N₂O* on Co(0001) | rev-vdW-DF2 (remark: some starts fell apart, so it may be short-lived) | ΔE_ZPE upon adsorption -0.04 eV | Bader charge on the adsorbate (net) -1.18 e | work function change upon adsorption at one adsorbate per 0.85 nm² 0.41 eV | maximum harmonic vibrational wavenumber of the adsorbate 1022 1/cm
a-InGaZnO (In:Ga:Zn = 3:1:2), O atom (bonded to 3 Ga; 2.92 Å from the defect) at an O vacancy (charge 0; the missing O was bonded to 2 In, 1 Ga and 1 Zn; nearest metals Ga at 1.5 Å, In at 1.9 Å, Zn at 2.0 Å, In at 2.6 Å and Ga at 3.0 Å) | r²SCAN (remark: such values missed their lab check; a learned potential made the glass) | oxygen-17 quadrupolar coupling C_Q 5.83 MHz | asymmetry parameter of the nuclear quadrupole interaction 0.62
HfO₂ (Pca2₁), Hf vacancy, total magnetization (μB): 0 for q = -2, 1 for q = -3, metastable minimum for q = -2 | r²SCAN (remark: one charge is never the lowest (negative U); this method missed its lab check) | transition level ε(2-/3-) measured from the VBM 0.65 eV | transition level ε(2-/3-) measured down from the CBM 4.28 eV
alpha-GeTe (R3m), Ag incorporated on the Ge sublattice, Δμ_i = 0 for all elements, relative to the elemental phases | rev-vdW-DF2 with HSE06 band edges (remark: not checked against measurements) | ΔH_f (E_F = E_VBM + E_g/2) 0.00 eV | energetically most favorable charge state, Fermi level halfway between VBM and CBM -1 e
polar orthorhombic (Pca21) Hf0.5Zr0.5O2 with Ge on 6.25% of the cation sites and Ti on 6.25% of the cation sites, stress-free, one quasi-random Hf14Zr14Ge2Ti2O64 cell | r2SCAN+rVV10 | effective CN of Ge 5.7 | average bond distance of Ge to its bonded neighbors 1.921 Å | effective CN of Hf 6.5 | average bond distance of Hf to its bonded neighbors 2.118 Å | effective CN of Zr 6.5 | average bond distance of Zr to its bonded neighbors 2.133 Å
Mo (Im3̄m), freestanding 2.28 nm thick membrane with (111) surface orientation, made, number of atomic layers: 25, T: 300 K, transport axis: [101̄] | PBEsol on rescaled r2SCAN geometries (remark: not checked against measurements) | ballistic-limit G/W (chemical potential shift Δμ = -0.2 eV) 16.9 G₀/nm | ballistic-limit G/W (chemical potential shift Δμ = -0.1 eV) 16.1 G₀/nm | ballistic-limit G/W (chemical potential shift Δμ = +0.1 eV) 14.6 G₀/nm | ballistic-limit G/W (chemical potential shift Δμ = +0.2 eV) 16.0 G₀/nm
indium zinc oxide (amorphous, 1 In per 1 Zn), O atom (bonded to 4 In; 3.49 Å from the defect) at interstitial H (charge -1; as H on metal; nearest metals In at 1.8 Å, Zn at 2.3 Å, Zn at 2.6 Å, Zn at 2.7 Å and In at 3.2 Å) | HSE06 on r2SCAN geometries (remark: such values missed their lab check; a learned potential made the glass; usually not the lowest form at this charge; the sign means little, as η is near 1) | oxygen-17 quadrupolar coupling C_Q 1.02 MHz
pseudomorphic Pt film on Mg(0001) | rev-vdW-DF2 (remark: the same calculation in r2SCAN+rVV10 missed its lab check on wetting) | layer 1 addition energy per atom, relative to the equilibrium bulk metal (negative: wets) 0.01 eV | ΔE per atom for adding monolayer 2 from unstrained bulk metal 0.95 eV | ΔE per atom for adding monolayer 3 from unstrained bulk metal 0.15 eV | γ(1 ML/substrate) − γ(bare substrate), with μ_metal = E_bulk 0.03 J/m^2 | energy per film atom to move the first monolayer from on top of the substrate to just below its top layer -1.07 eV